Computed values

[HISS] Ta2MoAlN2 (P4/nmm): average DOS within approximately ±0.4 eV of the Fermi level = 0.220 states/eV per atom
[DFT (r2SCAN)] elpasolite cesium sodium lanthanum bromide: atomic volume = 39 Å^3/atom